Computed values

Task: estimate the hybrid DFT (HSE06) result for chalcopyrite copper gallium selenide.
Answer: calculated band gap 1.36 eV
As measured, it has a band gap of 1.7 eV (chalcopyrite).

Task: estimate the HSE12 result for CaB<sub>2</sub>C<sub>2</sub>(1 0 0) surface in I4/mcm (thickness t = 10.7 Å).
Answer: calculated band gap 2.12 eV

Q: What does rev-vdW-DF2 give for ordered Nb<sub>0.75</sub>Ta<sub>0.25</sub>W<sub>1.5</sub>Mo<sub>0.5</sub> in Immm?
A: The calculated band gap is 0.00 eV.

Q: What does hybrid DFT (HSE06) give for intermetallic Pd<sub>4</sub>CuAl<sub>3</sub>(1 1 0) surface in P4/mmm (thickness t = 6.4 Å)?
A: The calculated band gap is 0.00 eV.

Task: estimate the HSE12s result for the titanium silver telluride Ti<sub>3</sub>AgTe<sub>6</sub> in R-3.
Answer: calculated band gap 0.00 eV

Q: What does HSEsol give for intermetallic Ca<sub>2</sub>Cu<sub>2</sub>Ga(0 1 0) surface in C2/c (thickness t = 11.1 Å)?
A: The calculated band gap is 0.00 eV.

Q: What does hybrid DFT (HSE06) give for a (11-20)-oriented surface of aluminum bismuth sulfide AlBiS<sub>2</sub> in R-3m (thickness t = 5.2 Å)?
A: The calculated band gap is 0.15 eV.

Q: What does DFT (LDA) give for RbK2Cl3(010) surface in Immm, No. 71 (6.4-Å-thick slab)?
A: The calculated band gap is 4.71 eV.

Q: What does DFT (LDA) give for the copper thallium indium telluride Cu<sub>4</sub>TlIn<sub>3</sub>Te<sub>8</sub> in C2?
A: The calculated band gap is 0.00 eV.

Task: estimate the HISS result for a two-dimensional (2D) nanosheet of hafnium titanium telluride HfTi<sub>2</sub>Te<sub>6</sub> in P-31m (1-layer).
Answer: calculated band gap 0.00 eV

Task: estimate the DFT-PBEsol result for the (100) surface of La2Se3 in P21/m (8.2 Å film).
Answer: calculated band gap 1.32 eV
Measurements on bulk La2Se3 (I-43d) find a band gap of 2.3 eV.

Q: What does r2SCAN+SOC give for intermetallic Pt<sub>2</sub>Cu(0 0 1) surface in I4/mmm (thickness t = 5.6 Å)?
A: The calculated band gap is 0.00 eV.

Q: What does TM give for CsRb2Ag3As2 in R-3m?
A: The calculated band gap is 1.14 eV.

Task: estimate the hybrid DFT (HSE06) result for a (100)-cut slab of intermetallic Zn<sub>2</sub>In<sub>3</sub> (approx. thickness 11 Å, Ga instead of the outermost In).
Answer: calculated band gap 0.00 eV

Q: What does HSE12s give for the nickel arsenide Ni<sub>5</sub>As<sub>2</sub> in Ibam?
A: The calculated band gap is 0.00 eV.

Q: What does HISS give for intermetallic V<sub>4</sub>MoMn<sub>5</sub>(1 0 1) surface in P4/mmm (thickness t = 11.2 Å)?
A: The calculated band gap is 0.00 eV.